DFT results

Crystal	Space group	Case	Functional	DOS within ~0.4 eV of EF [states/eV per atom]
Ti2ZnSn	Pmmm	neutral Sn vacancy, 32-atom cell	DFT (PBEsol)	0.878
tetragonal PtNiGe	I-4m2, #119	Zn dopant on a Ni site, doped with 20% zinc	DFT (PBEsol)	0.381